Computed values

Q: What does PBEsol ΔSCF on r²SCAN+rVV10 geometries give for a C atom (in C2H3O2; bonded to 3 H and C) of the adsorbed product of the step OH* + AcOH → OAc* + H2O on hydroxylated rutile SnO2(110), with 4.7 terminal OH and 4.7 bridging OH per nm² (coverage 0.78 per nm²) (remark: not checked against measurements; the product may have lower forms)?
A: The C 1s core-electron binding energy shift (ΔCEBE) relative to C bound to 3 H and C in an isolated AcOH molecule is -1.41 eV.

Q: What does ωB97M-V//ωB97X-D3(BJ) give for gaseous NbPhF4 (name: tetrafluoro(phenyl)niobium)?
A: The cation relaxation energy (E_relaxed − E_neutral geometry) is -0.36 eV and the ΔE_relax (anion, neutral geometry → anion geometry) is -0.53 eV.

Task: estimate the GGA-PBEsol result for the band of the bend of OH bonded to two Al and Ru (mixed with the bend of OH bonded to two Al; the highest in wavenumber of 3 such; one mode per cell) at the reacting site after the step O-H* + RuCp2 → O-Ru(C5H5)* + CpH on hydroxylated α-Al2O3(0001) surface with 15.3 bridging OH groups per nm² (cell covering 1.4 square nanometres) (remark: such values missed their lab check in r2SCAN+rVV10; the product may have lower forms).
Answer: harmonic wavenumber 1091 cm^-1

Q: What does HSE06 ΔSCF on r²SCAN+rVV10 geometries give for a Si atom (bonded to 4 F, and to N of the surface) of intact adsorbed SiF4 on (NH2 + H)/Si(100)-(2×1) (one pair per dimer, all NH2 on one side of the row) (θ = 0.85 nm⁻²) (remark: its lab check passed, but had no case like this)?
A: The Si 2p3/2 core-level binding energy (CLBE, from the surface's pre-adsorption vacuum level, aligned to one measured peak) is 108.35 eV and the Si 2p3/2 BE shift from the substrate signal is 4.99 eV.

Q: What does r²SCAN+rVV10 on r²SCAN geometries give for the recoil ejection of S from the surface of clean Cu(110) surface after addition of 2.8 S/nm² (PKA: outermost S with 5 S–Cu bonds to the surface, direction: outward normal, cell: 0.72 nm², temperature: 0 K) (remark: the same calculation in r2SCAN missed its lab check on differences between elements' cohesive energies)?
A: The neutral S removal energy at frozen geometry is 5.41 eV.

Task: estimate the r2SCAN meta-GGA result for Li_{B} in Al7BN8 (space group Cm) (ordered phase of the alloy).
Answer: unpaired-electron count n_unp at a net charge of +4 0.0, unpaired-electron count n_unp at a net charge of -1 1 and unpaired-electron count n_unp at a net charge of -2 0.0

Task: estimate the r²SCAN on HSE06 geometries result for the Al_{Zr}–Ga_{Zr} center in monoclinic zirconia (charge -1, spin 1/2, about C1 symmetry, nucleus: Zr with 7 O at 2.03 to 2.29 Å, 2.23 Å from the atom with the most spin) (remark: this charge is never the stable one).
Answer: e²qQ/h (⁹¹Zr) 34.5 MHz and integrated spin magnetization in the atom's Voronoi volume -0.009 electrons

Q: What does r²SCAN+rVV10 give for a freestanding (-111)-oriented monoclinic Hf0.5Zr0.5O2 (P21/c) thin film with a thickness of 6 cation layers (Hf and Zr in alternate planes, with 2 H2O taken up on each face, doped with 2 La for Hf and 1 O vacancy per 44 Å² cell, dopants in the outermost cation layer at the face with the higher vacuum level before doping) (remark: not checked against measurements; includes a lasting rearrangement of the host)?
A: The La solution energy with hexagonal La2O3 as reactant and monoclinic HfO2 as product is -0.174 eV per La.

Q: What does optB88-vdW//rev-vdW-DF2 give for MoO2Br2 adsorbed on Si-terminated Mo3Si(110) precovered with 7.4 CH3 per nm² (1.35 nm² cell) (remark: the same calculation in rev-vdW-DF2 missed its lab check on clean surfaces; the surface itself rearranges; the layer rearranges into a higher form than its reference, and a lower one may exist; it may split as it lands; the layer has a lower arrangement that the search missed)?
A: The ΔΔE_ads vs. clean surface (positive = weaker binding) is 3.06 eV.

Task: estimate the r2SCAN meta-GGA result for dissolved Pt in osmium (space group P6_3/mmc) (remark: this method missed its lab check on differences between solutes).
Answer: equilibrium activation enthalpy of vacancy-assisted diffusion, with its most stable site as the zero of energy 6.09 eV

Task: estimate the CCSD(T)//ωB97X-D3(BJ) result for e + Mo(CO)3(NH3) → CO + Mo(CO)2(NH3)+ + 2e (dissociative ionization, gas phase) (remark: not checked against measurements; a large triples correction; a ground state's spin is unsure).
Answer: thermochemical threshold at 0 K 8.96 eV

Task: estimate the HSE06 hybrid DFT result for Ga on Zn's site next to interstitial O in InGaZnO4 (space group P2/m) (with its cations ordered, net spin 0 μB at charge +1 and 1 μB at charge 0, in a metastable form at charge +1) (remark: one charge is never the lowest (negative U); the pair isn't bound at some charges).
Answer: E(0/+) - E_VBM 2.18 eV and E_CBM - E(0/+) 0.84 eV

Q: What does r²SCAN ΔSCF on r²SCAN+rVV10 geometries give for a C atom (bonded to H and 2 C, and to La of the surface; one of 2 alike) of intact adsorbed aniline on pristine hexagonal La2O3(0001) (θ = 0.83 nm⁻²) (remark: not checked against measurements; a little less sure, as it converged slowly)?
A: The core-level C 1s binding-energy shift (relative to C bonded to H and 2 C in gaseous aniline, C-C 1.39 Å, the higher in binding energy of 2 such) is -0.34 eV, the initial-state part of the C 1s shift (relative to C bonded to H and 2 C in gaseous aniline, C-C 1.39 Å, the higher in binding energy of 2 such) is 0.83 eV and the final-state (screening) part of the C 1s shift (relative to C bonded to H and 2 C in gaseous aniline, C-C 1.39 Å, the higher in binding energy of 2 such) is -1.17 eV.

Q: What does ωB97X-D3(BJ) give for the gas-phase conversion of ReCl5 to Re(OOH)Cl4 via protonolysis by H2O2 with release of HCl?
A: The 298 K reaction entropy at 1 bar is -13.9 J/(mol K) and the vibrational zero-point term in ΔrH is -9.6 kJ/mol.

Q: What does r²SCAN+rVV10 on rev-vdW-DF2 geometries give for an ordered monolayer of the alcohol C8H18O (R-OH → RO* + ½ H2, R = octyl) on clean TiN(100) surface (coverage 3.74 molecules nm⁻², 1 per surface cell) (remark: this kind of calculation missed its lab check; such changes were mostly too negative)?
A: The WF shift vs. uncoated substrate is 0.19 eV.

Task: estimate the harmonic transition-state theory on rev-vdW-DF2 result for MoOCl3(ads) → MoOCl2(ads) + Cl(ads) on Mo(110) at a CO precoverage of 10.7 nm⁻² (1.12 nm² of surface per periodic cell) (remark: this method missed its lab check on clean surfaces' barriers; the saddle has no imaginary mode on a rigid slab; may be too fast, as any rise to the separated fragments isn't counted).
Answer: base-10 logarithm of the reaction probability per incident gas molecule at 300 °C, if not blocked by the layer 0.0

Q: What does harmonic transition-state theory on optB88-vdW//rev-vdW-DF2 give for the reaction Rh(MeCp)(chd)* → Rh(cyclo[CH2CHCHCHCHCH])(MeCp)* + H* on Rh(211) precovered with 7.9 O per nm² (1.78 nm² cell, chd: 1,3-cyclohexadiene) (remark: the same calculation in rev-vdW-DF2 missed its lab check on clean surfaces' barriers; the surface itself rearranges; the layer rearranges into a higher form than its reference, and a lower one may exist; may be too fast, as any rise to the separated fragments isn't counted)?
A: The base-10 logarithm of the reaction probability per incident gas molecule at 300 °C, if not blocked by the layer is -5.5.

Q: What does r2SCAN meta-GGA give for Rh at an Ti site in a-Ti42C17N41 (site average) (remark: not checked against measurements; a learned potential made the glass; only 1 site gave a value; sites were chosen for an easy hop of the host's atom)?
A: The impurity–vacancy binding energy with a neighboring V_Ti (positive values mean attraction) is 0.54 eV and the activation energy of the vacancy hop relative to that of Ti itself (difference in barriers minus vacancy binding) is -0.59 eV.

Task: estimate the r2SCAN meta-GGA result for an O vacancy near the interface of SiO2 on GaN(1-100) (2.3 Å into the amorphous SiO2 from interface 1, at a site bonded to 2 Si) (remark: one site in one model; shallow levels aren't counted).
Answer: stable defect charge at EF − EV = 0, with EV that of GaN 2 e and stable defect charge state at EF = EC of GaN 0.00 e

Task: estimate the HSE06-D3(BJ)//r²SCAN+rVV10 with a ωB97M-V cluster correction result for the reaction SiH3(g) + H* → SiH4(g) (abstraction by a radical) at a surface C atom on H-terminated (111) face of diamond (cell cross-section 0.88 nm² parallel to the surface) (remark: not checked against measurements).
Answer: precursor-state adsorption energy before reaction (negative = bound) -0.20 eV, reaction energy after desorption of the gaseous product, relative to the separated reactants 0.44 eV, reaction energy from separated reactants to adsorbed products, before desorption 0.28 eV and desorption energy of the gas-phase product 0.17 eV

Task: estimate the r2SCAN meta-GGA result for the C_{N}–S_{N} center in 2H-aluminum nitride (charge +1, Cs symmetry, local vibrational mode: the only one, in a phonon gap) (remark: its lab check passed, but had no case like this).
Answer: harmonic wavenumber 597 cm^-1

Q: What does HSE06 ΔSCF on r²SCAN+rVV10 geometries give for an O atom (in HOZn; bonded to H and Zn, and to Hf of the surface) of the adsorbed product of the step O-ZnEt* + H2O → O-Zn(OH)* + C2H6 (earlier: ZnEt2 binds at O-H and loses Et as C2H6) on hydroxylated m-HfO2(-111) with terminal and bridging OH coverages of 2.3 and 2.3 nm⁻² (θ = 0.76 nm⁻²) (remark: not checked against measurements; the product may have lower forms)?
A: The O 1s binding energy shift relative to O bonded to 2 H in gas-phase H2O is -3.09 eV.

Task: estimate the r2SCAN meta-GGA result for vacancy-mediated copper diffusion in trinickel silicide (space group Pm-3m) (substitutional on the Ni site, paired with V_Ni) (remark: not checked against measurements).
Answer: solute–vacancy binding enthalpy at 0 K (positive when the pair is bound) 0.08 eV

Q: What does HSE06-D3(BJ) on r²SCAN+rVV10 geometries give for free-standing monolayer h-BN with a 21.8° tilt boundary of pentagons and heptagons, with B-B bonds (96 sheet atoms per periodic cell)?
A: The calculated gap between the filled and empty levels at Γ is 4.17 eV.